First-principles data

Crystal; Space group; System; Theory; Remark; Result
Pd3Al; Pm-3m, no. 221; -; PBEsol+DMFT; -; "maximum dynamically screened moment of a d shell in the paramagnetic state 0.045 Bohr magnetons; largest instantaneous d-shell magnetic moment 0.698 Bohr magnetons; quasi-particle mass in units of the bare band mass 1.068"
MoCo7; Pmmm, no. 47; -; PBEsol+DMFT; -; "maximum dynamically screened moment of a d shell in the paramagnetic state 0.929 Bohr magnetons; largest instantaneous d-shell magnetic moment 1.772 Bohr magnetons; quasi-particle mass in units of the bare band mass 2.153"
Nb15In; Pm-3m, no. 221; sheared by +4.5% between the [001] and [110] axes; PBEsol+DMFT; -; "maximum dynamically screened moment of a d shell in the paramagnetic state 0.137 Bohr magnetons; largest instantaneous d-shell magnetic moment 1.748 Bohr magnetons; quasi-particle mass in units of the bare band mass 1.117"
Sr2CrTaO6; P4/mcc, no. 124; -; PBEsol+DMFT; not the ground state; "maximum dynamically screened moment of a d shell in the paramagnetic state 2.892 Bohr magnetons; largest instantaneous d-shell magnetic moment 3.042 Bohr magnetons"
CoPd4Ni2Cu; P4mm, no. 99; -; PBEsol+DMFT; -; "maximum dynamically screened moment of a d shell in the paramagnetic state 1.849 Bohr magnetons; largest instantaneous d-shell magnetic moment 1.980 Bohr magnetons"
Ba2CrNbO6; Fm-3m, no. 225; uniaxial ε_[111] = +1.6%, ε⊥ = 0; PBEsol+DMFT; not the ground state; "maximum dynamically screened moment of a d shell in the paramagnetic state 2.895 Bohr magnetons; largest instantaneous d-shell magnetic moment 3.052 Bohr magnetons"
Cu2MoCl6; R-3, no. 148; +1.5% (0001) biaxial strain; PBEsol+DMFT; -; "maximum dynamically screened moment of a d shell in the paramagnetic state 2.186 Bohr magnetons; largest instantaneous d-shell magnetic moment 2.601 Bohr magnetons"
MnCo3Al2; P-3m1, no. 164; -; PBEsol+DMFT; -; "maximum dynamically screened moment of a d shell in the paramagnetic state 3.284 Bohr magnetons; largest instantaneous d-shell magnetic moment 3.497 Bohr magnetons"
TaMoAsSb; Imm2, no. 44; -; PBEsol+DMFT; -; "maximum dynamically screened moment of a d shell in the paramagnetic state 0.098 Bohr magnetons; largest instantaneous d-shell magnetic moment 1.792 Bohr magnetons; quasi-particle mass in units of the bare band mass 1.087"
Co4Ag3; R-3m; +0.75% uniaxial strain along [11-20]; PBEsol+DMFT; -; "maximum dynamically screened moment of a d shell in the paramagnetic state 1.170 Bohr magnetons; largest instantaneous d-shell magnetic moment 1.743 Bohr magnetons; quasi-particle mass in units of the bare band mass 3.251"
Tl2VSCl5; I4mm, no. 107; +2% (001) biaxial strain; PBEsol+DMFT; -; "maximum dynamically screened moment of a d shell in the paramagnetic state 0.049 Bohr magnetons; largest instantaneous d-shell magnetic moment 1.626 Bohr magnetons"
Ca2RuO4; Cmce; at 8 GPa; PBEsol+DMFT; -; "maximum dynamically screened moment of a d shell in the paramagnetic state 1.089 Bohr magnetons; largest instantaneous d-shell magnetic moment 1.798 Bohr magnetons; quasi-particle mass in units of the bare band mass 2.645"
Nb2Pt3; Immm; -; PBEsol+DMFT; -; "maximum dynamically screened moment of a d shell in the paramagnetic state 0.079 Bohr magnetons; largest instantaneous d-shell magnetic moment 1.722 Bohr magnetons; quasi-particle mass in units of the bare band mass 1.073"
RhPd3; Cmmm, no. 65; -; PBEsol+DMFT; -; "maximum dynamically screened moment of a d shell in the paramagnetic state 0.311 Bohr magnetons; largest instantaneous d-shell magnetic moment 1.312 Bohr magnetons; quasi-particle mass in units of the bare band mass 1.288"
FeWP2; P-6m2; -; PBEsol+DMFT; -; "maximum dynamically screened moment of a d shell in the paramagnetic state 0.355 Bohr magnetons; largest instantaneous d-shell magnetic moment 1.675 Bohr magnetons; quasi-particle mass in units of the bare band mass 1.277"
barium nickel niobate; P-3m1, no. 164; -; PBEsol+DMFT; -; "maximum dynamically screened moment of a d shell in the paramagnetic state 1.868 Bohr magnetons; largest instantaneous d-shell magnetic moment 1.910 Bohr magnetons"
Na2Cu2CrTe4; C2/m; -; PBEsol+DMFT; -; "maximum dynamically screened moment of a d shell in the paramagnetic state 3.491 Bohr magnetons; largest instantaneous d-shell magnetic moment 3.688 Bohr magnetons"
MnNi6Al; P4/mmm, no. 123; same cell size and shape as MnNi6In; PBEsol+DMFT; -; "maximum dynamically screened moment of a d shell in the paramagnetic state 3.622 Bohr magnetons; largest instantaneous d-shell magnetic moment 3.771 Bohr magnetons"
Ba2FePbO6; Fm-3m, no. 225; at a pressure of 3 GPa; PBEsol+DMFT; not the ground state; "maximum dynamically screened moment of a d shell in the paramagnetic state 3.696 Bohr magnetons; largest instantaneous d-shell magnetic moment 3.864 Bohr magnetons"
Sc5Rh4Pd; P4/mmm; -; PBEsol+DMFT; -; "maximum dynamically screened moment of a d shell in the paramagnetic state 0.034 Bohr magnetons; largest instantaneous d-shell magnetic moment 1.175 Bohr magnetons; quasi-particle mass in units of the bare band mass 1.043"